Computed values

La2PoO2 in I4/mmm by r2SCAN meta-GGA => average Bader charge of La 2.00 e, average Bader charge of Po -1.27 e, average Bader charge of O -1.36 e
BaMn2V2O8 in R-3 by r2SCAN+U => in-plane (ab) hole effective mass 2.6 m_0
PbP7 in P21/c by HSE06 hybrid DFT => theoretical VBM–CBM gap 1.34 eV
AuAlTe2 in P-1 by r2SCAN+rVV10 => effective mass of electrons 0.39 m_0
dittmarite-type NH4NiPO4·H2O by r2SCAN+U+rVV10 => density of states effective mass of holes 15 m_0, valence-band effective DOS at room temperature 1.4e+21 per cm³, E(VB) − E(VB−1) in the spin channel of the valence-band maximum 0.00 eV
Pb2MnReO6 in I4mm by r2SCAN+U shifted to the HSE06 gap => ordinary index no at 589 nm (E ⊥ c) 2.48, index of refraction for c-polarized light (589 nm) 2.65
In2VF6 in P21/c by r2SCAN+U => ΔE_hull 95 meV per atom, crystallographic density Dx 4.26 g/cm^3
ZrMn10Si2 in P21 by r2SCAN meta-GGA => net magnetic moment μ 0.09 μB/atom
Na3CoO3 in P-1 by r2SCAN+U => bulk modulus B0 57 GPa
HoTmO2(OH)2 in Pm by r2SCAN meta-GGA => me* (DOS) 0.46 m_0, Nc at room temperature 7.8e+18 per cm³, splitting between the lowest and second-lowest conduction bands 0.57 eV, effective hole mass 1.5 m_0, density of states effective mass of holes 2.4 m_0, valence-band effective DOS at room temperature 9.3e+19 per cm³
Li4CoSnO6 in C2 by r2SCAN+U => electron effective mass along the b axis 7.6 m_0, electron mass 9° off the [10−1] direction 15 m_0, electron mass 9° off the [101] direction 18 m_0
ZnMnCr4Te8 in F-43m by r2SCAN+rVV10 shifted to the HSE06 gap => direct absorption coefficient at 589 nm 35 per μm, ideal PCE at 0.5 μm absorber thickness (direct transitions only) 3.3 %